| crystal | case | functional | remark | metal/oxide valence band offset, E_F − E_V(oxide) [eV] |
|---|---|---|---|---|
| stack of monoclinic HfO2(001) between TiN(111) electrodes | at interface 1 | HSE06 hybrid DFT | one small model of the interface; this method failed its lab check on electron barriers | 4.95 |